Simulation summary

compound & symmetry & system & theory & remark & result \\
\hline
non-crystalline In–Ga–Zn oxide with [In]:[Ga]:[Zn] = 1:3:6 & - & H atom (neighbours In at 1.72 Å (which has 4 O); nearest O at 2.47 and 2.56 Å) at an O vacancy holding two H (charge 0; as two H on metals; the missing O was bonded to 1 In, 1 Ga and 2 Zn; nearest metals Ga at 1.8 Å, Zn at 1.8 Å, Zn at 2.5 Å, In at 2.9 Å and Zn at 3.5 Å) & r²SCAN & such values missed their lab check, which had only other elements; a learned potential made the glass; includes a lasting rearrangement of the glass & quadrupole coupling C_Q of ²H 0.062 MHz; field-gradient asymmetry η 0.04 \\
the gas-phase dissociative ionization e⁻ + AgCl(PH3) → Ag(PH3) + Cl⁺ + 2 e⁻ & - & - & ωB97M-V//ωB97X-D3(BJ) & not checked against measurements & thermochemical threshold energy at 0 K 17.37 eV \\
W at the Σ5 (001) twist grain boundary in fcc Rh & - & solute concentration at the boundary of 1 atom/0.72 nm² & r²SCAN & only its sign was checked against measurements & Rice-Wang change in the work of separation per solute atom (negative if embrittling) (solute at its most stable site on either fracture surface) -0.24 eV; change in the work of separation per area (solute at its most stable site on either fracture surface) -0.05 J/m² \\
one Mn atom on free-standing pristine monolayer 1H-TaS2 & - & where it lands & rev-vdW-DF2 & the same calculation in r2SCAN+rVV10 missed its lab check & distance from the sheet's mid-plane 2.23 Å \\
gas-phase reaction Ti(N(CH3)2)4 + C6H5OH → Ti(OC6H5)(N(CH3)2)3 + HN(CH3)2 & - & second reactant: a molecular model of a phenolic hydroxyl; surface modeled: an oxidised carbon mask, or a resist & PBE0-D3(BJ)//ωB97X-D3(BJ) & not checked against measurements & activation enthalpy at 298 K (from separated reactants, singlet path) -25.8 kJ/mol \\
the gas-phase dissociation SbMe2(SMe) → SbMe2 + SMe & - & - & PBE0-D3(BJ)//ωB97X-D3(BJ) & not checked against measurements & bond dissociation energy at 0 K 2.52 eV \\
IrSi & Pnma, no. 62 & freestanding NW (wire axis ∥ [001], D = 0.42 nm), 6 atoms per unit cell, composition Ir$_{3}$Si$_{3}$, T = 300 K, transport along the wire axis & RPBE on rescaled r²SCAN geometries & not checked against measurements; partly reconstructed from the ideal cut; gapped, so only thermal carriers conduct and the value is very unsure & ballistic conductance 0.0315 G₀; ballistic conductance per cross-sectional area 0.0177 ×10¹⁵ S/m²; ratio to the bulk's ballistic conductance per area 0.0545; ratio to the bulk's conductivity (at the same constant relaxation time) 0.0202 \\
single gas-phase pair of neutral He and Xe atoms & - & lowest-energy state found, with respect to the isolated atoms & scalar-relativistic CCSD(T) & the same calculation in r2SCAN missed its lab check on noble gases' repulsion below 80 eV & interaction energy (0.45 Å apart) 361.3 eV; interaction energy (0.5 Å apart) 278.8 eV; interaction energy (0.6 Å apart) 171.6 eV; interaction energy (0.7 Å apart) 108.2 eV; interaction energy (0.8 Å apart) 70.03 eV; interaction energy (0.9 Å apart) 47.08 eV \\
BN & F$\bar{4}$3m, no. 216 & nitrogen monovacancy (V_N), defect charge +3, concentration 1e20 cm⁻³, carrier-phonon scattering not included & PBEsol (partly with r²SCAN force constants) + T-matrix and Boltzmann transport & the same calculation in r2SCAN missed its lab check on dopants that give free carriers; the defect's scattering is probably a little low; a lower structure may have been missed; this charge state may not be the stable one & lattice thermal conductivity at 200 K 614 W/(m K); lattice thermal conductivity at 400 K 261 W/(m K); lattice thermal conductivity at 600 K 209 W/(m K) \\
gaseous SbH2(NEtMe) & - & name: (ethylmethylamido)dihydridoantimony & ωB97M-V//ωB97X-D3(BJ) & not checked against measurements & vertical ionization energy 8.12 eV \\
Al,Ce-codoped polar orthorhombic (Pca2_1) HfO$_{2}$ with Al on 12.5% and Ce on 6.25% of the cation sites and compensating vacancies on 3.12% of the O sites & - & stress-free, one Hf$_{26}$Al$_{4}$Ce$_{2}$O$_{62}$ SQS, monodomain, 1 = long axis, 3 = polarization direction with fluorite as the nonpolar reference & r²SCAN+rVV10 & not checked against measurements & piezoelectric constant e33 -2.41 C/m²; piezoelectric constant e31 -1.53 C/m²; piezoelectric constant e32 -1.77 C/m²; piezoelectric constant e15 -0.07 C/m²; piezoelectric constant e24 0.63 C/m² \\
substitutional F at the O site in a-InGaZnO with In:Ga:Zn = 2:1:2 & - & averaged over sites, Fermi level at E$_{C}$, chemical potentials from ½F$_{2}$ and ½O$_{2}$ & HSE06 (relaxed in HSE06) & a learned potential made the glass; not checked against measurements; some sites trap no further electrons & formation energy (charge +1) -0.94 eV \\
the 180° domain wall on (10-10) in wurtzite ZnO & - & the zigzag inversion boundary IDB*, at -4% biaxial strain across the polar axis & r²SCAN+rVV10 & this method missed its lab check & expansion across the wall 8 pm \\
dissociation of adsorbed SiCl$_{2}$I$_{2}$ into adsorbed SiCl$_{2}$I and adsorbed I on the Si-terminated (021) surface of C49-TiSi$_{2}$ (indexed with a < c < b) & - & - & harmonic transition-state theory on r²SCAN+rVV10//rev-vdW-DF2 & the same calculation in rev-vdW-DF2 missed its lab check on barriers; the surface itself rearranges; a bond is so stretched that an adsorbate may be little more than its pieces & log10 of the backward rate constant in s⁻¹ (300 °C, per site at unit coverages) -2.4 \\
free-standing wurtzite (P6_3mc) GaN(11$\bar{2}$0) slab with 10 cation layers & - & HF uptake: 3 per 29 Å² per face & LDA on r²SCAN+rVV10 geometries & not checked against measurements & surface energy (mean of both faces, relative to the crystal and free HF at 0 K) -1.47 J/m²; energy relative to the bulk wurtzite (P63mc) phase and free HF at 0 K -262.5 meV per cation; energy change from the bare film (per HF taken up, negative if favorable) -2.090 eV \\
Pca2₁ HfO$_{2}$ with Sc on 12.5% and Nb on 12.5% of the cation sites & - & zero stress, one Hf$_{24}$Sc$_{4}$Nb$_{4}$O$_{64}$ special quasirandom structure (SQS) & LDA & - & mean static permittivity (at fixed strain) 23.0; static permittivity along the long axis a (at fixed strain) 20.9; static permittivity along b (at fixed strain) 25.4; static permittivity along the polar axis c (at fixed strain) 22.9 \\
non-crystalline In–Ga–Zn oxide with [In]:[Ga]:[Zn] = 2:1:1 & - & O atom (bonded to 2 In and 1 Ga; 2.97 Å from the defect) at interstitial H (charge -1; as H on metal; nearest metals Ga at 1.6 Å, In at 2.1 Å, Ga at 2.9 Å, Ga at 3.3 Å and Ga at 3.7 Å) & r²SCAN & such values missed their lab check; a learned potential made the glass; usually not the lowest form at this charge; includes a lasting rearrangement of the glass & quadrupole coupling C_Q of ¹⁷O 4.71 MHz; field-gradient asymmetry η 0.80 \\
Ca3Pd & Pnma & r2SCAN structure, axes c < a < b & LAK + Boltzmann transport with a constant mean free path & not checked against measurements & transverse orbital magnetoresistance Δρ/ρ (averaged over three axes, with field times mean free path at 100 T nm) 6.2 %; transverse orbital magnetoresistance Δρ/ρ (averaged over three axes, with field times mean free path at 1000 T nm) 130 %; longitudinal orbital magnetoresistance Δρ/ρ (averaged over three axes, with field times mean free path at 100 T nm) 3.2 %; longitudinal orbital magnetoresistance Δρ/ρ (averaged over three axes, with field times mean free path at 1000 T nm) 46 % \\
H/Ru(0001) (1 ML, fcc hollow) & - & C atom (bonded to H, C and N; one of 2 alike) of intact adsorbed 1,3-dimethylimidazol-2-ylidene, adsorbed at an areal density of 0.99/nm² & PBEsol ΔSCF on r²SCAN+rVV10 geometries & its lab check passed, but had no case like this; at best metastable, as a reacted form is lower; the hole is probably overscreened in this small cell; a charge-transfer final state, so the main line may lie higher & core-level C 1s binding energy (from the Fermi level, calibrated to one measured line) 285.94 eV \\
WO$_{3}$ & P2$_{1}$/c, no. 14 & Cl$_{O}$ center, Wyckoff site 4e with 2 W neighbors at an average distance of 1.97 Å, under the growth conditions most favorable to the defect, Δμ_Cl = -1.2 eV and Δμ_O = -2.3 eV relative to the elemental phases & r²SCAN with HSE06 band edges & not converged with the cell's size; not checked against measurements & formation energy with Fermi level at valence band top (charge +1) -1.63 eV; formation energy with Fermi level in mid gap -0.08 eV \\
dissociation of adsorbed AlHCl into adsorbed AlH and Cl on Mo(110) & - & - & RPBE//rev-vdW-DF2 & this method puts whole depositions too far uphill & reaction energy (each species adsorbed separately) 0.25 eV \\
α-cristobalite SiO2(101) with 4.9 single silanols per nm² & - & band of the O-H stretch of weakly hydrogen-bonded OH bonded to Ga and Si (one mode per cell) at the reacting site after the step O-H* + GaMe3 → O-GaMe2* + CH4, 1.6 nm² cell & r²SCAN+rVV10 & not checked against measurements; the product may have lower forms & infrared intensity (per cell, field normal to the surface) 0.3 km/mol \\
amorphous In-Zn-O with In:Zn = 1:5 & - & In atom (bonded to 4 O; to 5 O without the defect; 2.10 Å from the defect) at an O vacancy holding two H (charge +2; as one H on metal and a hydroxyl; the missing O was bonded to 3 In; nearest metals In at 2.1 Å, In at 2.2 Å, In at 2.9 Å, Zn at 3.5 Å and In at 3.6 Å) & r²SCAN & not checked against measurements; a learned potential made the glass; without the cell's charged background, about 0.2 eV higher per unit of positive charge; with the core hole its sign may differ & initial-state In 1s binding-energy shift (relative to its element's mean in the defect-free film) 0.48 eV; initial-state In 1s binding-energy shift (relative to the same atom without the defect) 0.42 eV \\
Al$_{2}$O$_{3}$ (amorphous) on (001) SnO & - & mean line of the regular O atoms inside the SnO in a stack & PBEsol ΔSCF on HSE06+D3(BJ) geometries & one small model of the interface & core-level O 1s binding energy (from the valence band maximum of SnO, calibrated to one measured line) 530.59 eV \\
substitutional N at the O site in a-InGaZnO with In:Ga:Zn = 4:2:3 & - & at an O site with original In–O bond lengths of 2.07, 2.10 and 2.17 Å & r²SCAN & a learned potential made the glass; not checked against measurements, and a related check on crystals missed; a single hole may be bound too weakly; one site in one model & effective correlation energy U 0.57 eV \\
the gas-phase reaction CoHI → Co + HI & - & - & ωB97M-V & not checked against measurements; spin-orbit coupling is treated only roughly & activation enthalpy at 298 K (one step) 216.4 kJ/mol; Gibbs energy of activation at 298 K and 1 bar (one step) 213 kJ/mol; Gibbs energy of activation at 500 K and 1 bar (one step) 213 kJ/mol; Gibbs energy of activation at 700 K and 1 bar (one step) 213 kJ/mol; activation entropy at 298 K and 1 bar (one step) 10 J/(mol K) \\
product complex of the gas-phase reaction Hf(CH3)2Cp2 + Si(NH2)4 → Hf(NHSi(NH2)3)(CH3)2Cp + CpH & - & singlet; second reactant: a molecular model of an amino group; surface modeled: silicon nitride & ωB97X-D3(BJ) & - & H-C distance (bond that the reaction forms) 1.10 Å; H-C Mayer bond order (bond that the reaction forms) 0.90 \\
gaseous Li(Me-amd) & - & name: (N,N'-dimethylacetamidinato)lithium & binary-encounter-Bethe (BEB) theory on Hartree-Fock orbitals with an ωB97M-V threshold & not checked against measurements & total electron-impact ionization cross section at 50 eV 15.9 Å²; total electron-impact ionization cross section at 70 eV 16.7 Å²; total electron-impact ionization cross section at 100 eV 16.3 Å²; total electron-impact ionization cross section at 200 eV 12.9 Å²; total electron-impact ionization cross section at 500 eV 7.53 Å²; total electron-impact ionization cross section at 1000 eV 4.56 Å² \\
zinc blende Si$_{0.5}$Ge$_{0.5}$ & - & Ni$_{i}$ center, an ordered alloy, charge 0, atom: Si with 1 Ni at 2.30 Å and 4 Ge at 2.39 to 2.46 Å, 2.3 Å from the defect & r²SCAN ΔSCF & such values missed their lab check; one k-point can split like atoms by about 0.3 eV; the frozen core may make Si's shifts 10 to 20% too large & core-level Si 2p binding-energy shift (relative to the perfect crystal) -0.05 eV; initial-state part of the Si 2p shift (relative to the perfect crystal) -0.03 eV; final-state (screening) part of the Si 2p shift (relative to the perfect crystal) -0.02 eV \\
Si at the coincidence interface of Mo(110) with Si-terminated 3C-SiC(111) & - & lowest-energy site, one solute atom per 0.84 nm², 6:5 surface unit cell match, twist angle 19.5°, SiC strain 2.3% and 0.2% & r²SCAN & an idealized interface, with no sites tried inside the SiC & shortest Si-Mo distance from the solute 2.44 Å; Bader charge of the Si solute -0.56 e; Hirshfeld magnetic moment of the Si solute 0.00 μB; Voronoi volume of the Si solute 15.1 Å³ \\
dissociative ionization of gaseous FeO(OH) into Fe(OH) + O⁺ + 2 e⁻ by electron impact & - & - & r²SCAN-D4//ωB97X-D3(BJ) & not checked against measurements; a ground state's spin is unsure & thermochemical threshold energy at 0 K 18.68 eV \\
the aqueous equilibrium [ZnCl(H2O)5]⁺ ⇌ [ZnCl(OH)(H2O)2] + 2 H2O + H⁺ & - & - & DLPNO-CCSD(T)/CBS//B3LYP-D4 plus ωB97M-V/SMD solvation with no outer waters and a literature proton hydration energy & the same calculation in ωB97M-V/SMD missed its lab check; the method's mean absolute error on like measurements is 4.4 log units & pKa at 25 °C 4.2 \\